First-principles data

compound  space group  system  observed  functional  result
monoclinic Mg5 Mn1 S6  C2/m, no. 12  -  -  PET-OMat-S (machine-learned potential)  mean atomic volume 17.8 Å³ per atom
orthorhombic Al1 K1 Te2  Cccm, no. 66  -  -  SCAN+rVV10  formation energy -0.83 eV/atom
ZrOTe  P63mc  -  -  MS2  electronic DOS in a window of about ±0.2 eV centered on the Fermi energy 0.234 states/eV per atom
orthorhombic ordered AlP0.625As0.375  Amm2, no. 38  Amm2 configuration, 54% heteroatomic pairs  -  GFN1-xTB (tight binding)  total energy minus that of the Amm2 configuration in which 38% of pairs are unlike -5.591 meV per atom
triclinic O11 Sc2 Si4  P-1, no. 2  -  -  evGW0@r²SCAN  calculated bandgap energy 7.57 eV
hexagonal C2 Ga1 Ge1 W4  P-6m2, no. 187  -  -  PBEsol  mean atomic volume 13.1 Å³ per atom
tetragonal carbon disulfide  P4_2/mnm, no. 136  +2.25% (001) biaxial strain, out-of-plane dimension fixed  -  HSE06+D3  calculated lowest direct bandgap 4.169 eV
cubic Ba1 Bi1 Na1 O6 Ti1  F-43m, no. 216  biaxial ε∥ = +1%, (001) plane  -  LDA  mean atomic volume 13.1 Å³ per atom
tetragonal K1 Se4 Ta1 Tl2  I-42m, no. 121  -  -  DD-r²SCANH  calculated lowest direct bandgap 3.117 eV
monoclinic ordered Zr0.25Hf0.75Si0.75Ge0.25  Pm, no. 6  cell parameters taken from ZrTi3Si3Ge  -  HSE06  calculated bandgap energy 0.00 eV
zinc-blende ZnSe  F-43m, no. 216  initialized as B3 (zinc blende)  band gap 2.7 eV (p-type)  HSE06  calculated bandgap energy 2.47 eV
orthorhombic ordered In0.25Ga0.5Al0.25Sb  Aem2, no. 39  -  -  PBEsol  optical transition energy (median) 2.888 eV; total-energy difference E − E(ordered I-4) 1.979 meV per atom
orthorhombic Bi1 Sb3 Y4  Cmmm, no. 65  pressurized to 4 GPa  -  r²SCAN  mean atomic volume 28.7 Å³ per atom
Cs2CuIrCl6  Fm-3m  -  -  PBEsol  mean atomic volume 23.4 Å³ per atom
Zr4RuRh  P4/mmm  -  -  PBEsol  calculated bandgap energy 0.00 eV
rutile VO2  P42/mnm  -  VO2 (phase not stated): band gap 0.61 eV (semiconducting phase, from analysis of transport data, electrical measurements)  WC  calculated bandgap energy 0.00 eV